Simulation summary

InGa3PSbAs2 [Pmm2]
functional: PBEsol
isotropic shear modulus μ (Hill approximation): 36.65 GPa
Young's modulus (Voigt–Reuss–Hill average): 92.20 GPa
maximum zone-centre vibrational frequency of the computational cell: 347.7 cm-1
formation energy referenced to the Pmm2 phases of InGa3PAs3 and InGa3PSb3: 2.368 meV/atom
isotropic Poisson ratio (VRH): 0.258
Vickers hardness (empirical model): 5.534 GPa

ordered Na0.5Rb0.5O [Imm2, no. 44]
functional: MACE-MPA-0 (machine-learned potential)
isotropic shear modulus μ (Hill approximation): 6.00 GPa
Young's modulus (Voigt–Reuss–Hill average): 16.62 GPa
isotropic Poisson ratio (VRH): 0.386
aggregate compressional wave velocity VP: 3.364 km/s
isotropic aggregate VS: 1.452 km/s
θD from the mean sound velocity: 178.5 K

AuRhTe2 [R-3m, no. 166]
functional: MACE-MPA-0 (machine-learned potential)
isotropic shear modulus μ (Hill approximation): 18.14 GPa
Young's modulus (Voigt–Reuss–Hill average): 50.17 GPa
C11: 82.85 GPa
C12: 44.83 GPa
C13: 60.20 GPa
C33: 211.1 GPa

MgPb3S2Se2 [R3m, no. 160]
functional: MACE-MPA-0 (machine-learned potential)
isotropic shear modulus μ (Hill approximation): 22.92 GPa
Young's modulus (Voigt–Reuss–Hill average): 59.66 GPa
C11: 74.19 GPa
C12: 33.85 GPa
C13: 39.24 GPa
C33: 77.79 GPa

Ba4Zn5Bi [C2/m, no. 12]
functional: PET-MAD-S 1.6 (machine-learned potential)
isotropic shear modulus μ (Hill approximation): 11.08 GPa
Young's modulus (Voigt–Reuss–Hill average): 29.18 GPa
maximum zone-centre vibrational frequency of the computational cell: 171.4 cm-1
isotropic Poisson ratio (VRH): 0.317
aggregate compressional wave velocity VP: 2.671 km/s
isotropic aggregate VS: 1.383 km/s

TaMoCN [P-3m1]
functional: PET-MAD-S 1.6 (machine-learned potential)
isotropic shear modulus μ (Hill approximation): 162.6 GPa
Young's modulus (Voigt–Reuss–Hill average): 406.8 GPa
C11: 426.8 GPa
C12: 129.7 GPa
C13: 221.2 GPa
C33: 483.9 GPa

AgCu7 [Fm-3m, no. 225]
functional: PET-OMat-S (machine-learned potential)
isotropic shear modulus μ (Hill approximation): 41.71 GPa
Young's modulus (Voigt–Reuss–Hill average): 113.3 GPa
C11: 161.4 GPa
C12: 119.2 GPa
C44: 65.64 GPa
isotropic Poisson ratio (VRH): 0.358

PtTiGeSi [Pmn21, no. 31]
functional: MACE-MPA-0 (machine-learned potential)
isotropic shear modulus μ (Hill approximation): 49.68 GPa
Young's modulus (Voigt–Reuss–Hill average): 132.8 GPa
isotropic Poisson ratio (VRH): 0.336
aggregate compressional wave velocity VP: 4.786 km/s
isotropic aggregate VS: 2.377 km/s
θD from the mean sound velocity: 313.7 K

CsKYInCl6 [R3]
functional: PBEsol
isotropic shear modulus μ (Hill approximation): 4.39 GPa
Young's modulus (Voigt–Reuss–Hill average): 12.09 GPa
C11: 28.66 GPa
C12: 17.92 GPa
C13: 12.08 GPa

Mg4Hg2Se2TeS3 [C2, no. 5]
functional: SevenNet-0 (machine-learned potential)
isotropic shear modulus μ (Hill approximation): 14.09 GPa
Young's modulus (Voigt–Reuss–Hill average): 38.20 GPa
isotropic Poisson ratio (VRH): 0.355
aggregate compressional wave velocity VP: 3.748 km/s
isotropic aggregate VS: 1.776 km/s
θD from the mean sound velocity: 197.7 K

HfZr2VN4 [P3m1, no. 156]
functional: PET-OMat-S (machine-learned potential)
isotropic shear modulus μ (Hill approximation): 116.4 GPa
Young's modulus (Voigt–Reuss–Hill average): 301.5 GPa
C11: 433.2 GPa
C12: 136.1 GPa
C13: 143.6 GPa
C33: 498.6 GPa

WRhNi4 [F-43m, no. 216]
functional: SevenNet-0 (machine-learned potential)
isotropic shear modulus μ (Hill approximation): 84.26 GPa
Young's modulus (Voigt–Reuss–Hill average): 226.9 GPa
C11: 328.0 GPa
C12: 205.8 GPa
C44: 104.5 GPa
isotropic Poisson ratio (VRH): 0.347